First-principles data

Q: What does PET-OMAD-S (machine-learned potential) give for Sr2WO5 in C2/c?
A: The GH is 52.73 GPa, the Young's modulus (Voigt–Reuss–Hill average) is 131.8 GPa, the Poisson's ratio (Voigt–Reuss–Hill average) is 0.249, the polycrystalline longitudinal elastic wave velocity vl is 5.006 km s⁻¹, the vt (polycrystal) is 2.892 km s⁻¹ and the Debye temperature from elastic constants is 392.4 K.

Q: What does LAK give for Nb3CN2 in Amm2 (remark: doubtful: it includes the strain energy of another functional's geometry)?
A: The ΔHf is -0.8 eV atom⁻¹.